Q: What does PBEsol give for a film, in (0001) orientation, of aluminium (about 14 Å thick, with Ti for the outermost Al)?
A: The magnetic moment per atom is 0.28 μB/atom.

Task: estimate the r2SCAN+SOC result for LaPrAg$_{2}$O$_{5}$ (Cm) (remark: doubtful: it includes the strain energy of another functional's geometry).
Answer: La$_{2}$Ag$_{2}$O$_{5}$–Pr$_{2}$Ag$_{2}$O$_{5}$ mixing energy (C2/m endmembers as reference) 5.283 meV per atom

Q: What does LDA give for the (010) surface of Ga$_{3}$Al$_{2}$PAs$_{4}$ (Cm) (4.0 Å film)?
A: The electron affinity χ is 3.92 eV.

Task: estimate the PBEsol result for Ag$_{5}$SF$_{4}$ (I4/m).
Answer: ΔE$_{f}$ -0.76 eV/atom

Q: What does HSE06 give for La$_{8}$Al$_{2}$Sb$_{2}$Se$_{3}$S (C2/m)?
A: The ΔE$_{f}$ is -1.53 eV/atom.

Q: What does r²SCAN give for Cs$_{2}$CaZn$_{2}$Se$_{2}$S$_{2}$ (C2/m) (remark: doubtful)?
A: The harmonic mean of the directional hole effective masses is 0.770 mₑ.

Q: What does DD-PBE0 give for Bi$_\text{Sn}$ in Sr$_{2}$ZrSnO$_{6}$ (P2$_{1}$/c) (1 in 4) (remark: doubtful)?
A: The net spin magnetisation per cell is 0.500 Bohr magnetons and the maximum site-projected spin moment is 0.093 Bohr magnetons.

Task: estimate the r2SCAN+SOC result for Zr$_{8}$Rh (I4/mmm).
Answer: V/N 21.6 Å3/atom

Q: What does PBEsol give for Zn$_\text{Nb}^{0}$ in Nb$_{2}$Rh$_{9}$Zn (P4/mmm) (48-atom cell, from the pure elements)?
A: The E$_{f}$ is 1.89 eV.

Task: estimate the rVV10+U result for Ni$_\text{Nb}$ in potassium metaniobate (P4mm) (25% Ni) (remark: doubtful: the moment doesn't fit the electron count, so bands are partly filled on this k-mesh).
Answer: net spin magnetisation per cell 2.08 Bohr magnetons and maximum site-projected spin moment 1.246 Bohr magnetons

Task: estimate the r²SCAN result for Nb$_\text{Ta}$ (site 3 of 5) in Ta$_{5}$Ti$_{3}$C$_{8}$ (R3m) (6.67% Nb).
Answer: density of states N(E) averaged over approximately E$_{F}$ ± 0.4 eV 0.277 states/eV per atom

Task: estimate the TASK result for Na2TeI6 (R-3) (remark: doubtful).
Answer: electron effective mass m* 1.95 mₑ

Q: What does HSE06 give for a neutral O vacancy (next to 1 Nb and 1 Sc) in Ba3ScNb2O9 (P-3m1) (30-atom cell)?
A: The density of states N(E) averaged over approximately E$_{F}$ ± 0.4 eV is 0.230 states/eV per atom.

Q: What does PBEsol give for CdZn$_{4}$Te$_{5}$ (Cm)?
A: The calculated band gap E$_{g}$ is 1.05 eV.

Task: estimate the PBEsol result for Cu$_\text{Zn}$ in BaCaZn (P4/nmm) (1 in 8).
Answer: density of states N(E) averaged over approximately E$_{F}$ ± 0.4 eV 0.928 states/eV per atom

Task: estimate the r²SCAN result for B2 ruthenium monoaluminide.
Answer: density of states N(E) averaged over approximately E$_{F}$ ± 0.4 eV 0.715 states/eV per atom

Q: What does LDA+U+SOC give for tetragonal UAg2F8 (I4/mmm, No. 139)?
A: The V/N is 14.7 Å3/atom.

Task: estimate the LDA result for Pb substituting for Bi in Ti6PdBi (Pm-3) (1 in 4).
Answer: density of states N(E) averaged over approximately E$_{F}$ ± 0.4 eV 1.197 states/eV per atom

Q: What does PBEsol give for Va$_\text{O}^{0}$ (site 2 of 3) in SrHfV$_{2}$O$_{8}$ (P$\bar{1}$) (36-atom cell) (remark: doubtful: two programs disagree under PBEsol)?
A: The calculated largest gap near E$_{F}$ is 2.089 eV.

Task: estimate the PBEsol result for Ir$_\text{Rh}$ in Hf$_{3}$Rh$_{2}$Co (P4/mmm) (25% Ir) (remark: doubtful: the cells may be in different spin or electronic states, so their differences needn't come from the stated change).
Answer: cell length a 3.195 Å, cell parameter along the c axis 9.617 Å, average distance from the dopant site to its 14 nearest neighbors 2.971 Å and atomic volume change ΔΩ/Ω$_{0}$ 0.673 %

Task: estimate the HSE06 result for the (110) surface of LiCu$_{2}$Si (Fm$\bar{3}$m) (8.0 Å film) (remark: doubtful: it includes the strain energy of another functional's geometry).
Answer: surface formation energy 1.11 J/m^2

Task: estimate the HISS result for the (100) surface of Rb$_{2}$TiCl$_{4}$Br$_{2}$ (I4/mmm) (3.6 Å film) (remark: doubtful: it includes the strain energy of another functional's geometry).
Answer: surface formation energy 0.10 J/m^2

Q: What does r²SCAN give for Zr$_\text{Hf}^{0}$ (site 2 of 4) in a sheet of Hf$_{4}$ZrSe$_{8}$Te$_{2}$ (30-atom cell) (remark: doubtful: the cell may not be fully relaxed)?
A: The valence band maximum below the vacuum level is 5.10 eV.

Task: estimate the HSE06 result for Y$_\text{Pd}^{0}$ (3-fold site) in Y$_{2}$Pd$_{6}$P$_{3}$ (P31m) (33-atom cell).
Answer: density of states N(E) averaged over approximately E$_{F}$ ± 0.4 eV 0.348 states/eV per atom

Task: estimate the OFR2 result for Nb$_\text{Hf}$ in Hf$_{2}$TiNi (P4/mmm) (1 in 16) (remark: doubtful: it includes the strain energy of another functional's geometry).
Answer: substitution energy E$_{sub}$ 0.40 eV

Q: What does LAK give for Nb$_\text{Sc}$ in ScNi$_{2}$ (Fd$\bar{3}$m) (1 in 8) (remark: doubtful: it includes the strain energy of another functional's geometry)?
A: The substitution energy E$_{sub}$ is 1.15 eV.

Task: estimate the LDA result for the (100) surface of Au$_{4}$GaSnSb$_{2}$ (I4/mmm) (5.6 Å film).
Answer: calculated band gap E$_{g}$ 0.00 eV

Task: estimate the Stillinger-Weber (force field) result for CdHg$_{2}$S$_{3}$ (Cmc2$_{1}$).
Answer: V/N 25.0 Å3/atom

Q: What does r²SCAN give for Zr8Al3In (Imm2)?
A: The transverse acoustic velocity v$_{T}$ in polycrystalline form is 3.009 km/s and the Debye temperature derived from elastic moduli is 361.6 K.

Task: estimate the r2SCAN+rVV10 result for Al$_\text{Fe}$ in CoFe (P$\bar{6}$m2) (1 in 18).
Answer: substitution energy E$_{sub}$ -0.66 eV

Q: What does PBEsol give for TiCu2Ag2Al (Amm2)?
A: The density of states N(E) averaged over approximately E$_{F}$ ± 0.4 eV is 0.379 states/eV per atom and the TiCu$_{4}$Al–TiAg$_{4}$Al mixing energy (Cmmm endmembers as reference) is 31.15 meV per atom.

Q: What does HSE06 give for the (100) surface of HgZnTe$_{2}$ (Pmn2$_{1}$) (8.9 Å film)?
A: The valence band maximum below the vacuum level is 5.55 eV.